Calculated properties

bixbyite In2O3 (space group Ia-3, no. 206), point defect Br_{O}, charge +2, spin 1/2, about C1 symmetry, nucleus: In with 5 O at 2.06 to 2.22 Å and 1 Br at 2.97 Å, 5.12 Å from the atom with the most spin
functional: HSE06
quadrupole coupling eQVzz/h of ¹¹⁵In: 153 MHz
field-gradient asymmetry η: 0.86
net spin on the atom (in its Voronoi cell): 0.005 electrons
net s spin on the atom (in its PAW sphere): -0.002 electrons
net p spin on the atom (in its PAW sphere): -0.001 electrons
net d spin on the atom (in its PAW sphere): 0.002 electrons